crystal, space group, system, functional, remark, result
CsHgInBr6, P312, -, PET-MAD-S 1.6 (machine-learned potential), -, average volume per atom 40 Å3/atom
WPt5Al4, P4/mmm, -, SevenNet-l3i5 (machine-learned potential), -, lowest zone-center optical phonon frequency (negative if imaginary) 15.00 cm⁻¹
BeZn4S4Te, R3m, -, HSEsol, -, calculated lowest direct bandgap 1.211 eV
Al3BN2P2, P-4m2, under 8 GPa, PBE0-1/3, -, calculated lowest direct bandgap 2.400 eV
Sn2SSeTe2, P3m1, -, rVV10, -, mean density of states in a window of roughly ±0.2 eV centred on EF 0.460 states/eV per atom; GH 8.65 GPa; Young's modulus E in the Hill approximation 23.46 GPa; elastic constant C11 57.03 GPa; elastic constant C12 24.44 GPa; elastic constant C13 24.39 GPa
CdSc2Se4, P-42m, -, r²SCAN, without LO-TO splitting, maximum zone-center phonon frequency (no LO-TO splitting) 286 cm⁻¹
PdIn2, I4/mcm, biaxially strained by -1.6% in the (100) plane, GGA-PBEsol, -, mean density of states in a window of roughly ±0.2 eV centred on EF 0.380 states/eV per atom; E_strain 4.145 meV per atom; mean in-plane stress σ∥ (positive = tensile) -1.879 GPa
SrAg5Zn, I-4m2, -, SCAN, -, mean density of states in a window of roughly ±0.2 eV centred on EF 0.376 states/eV per atom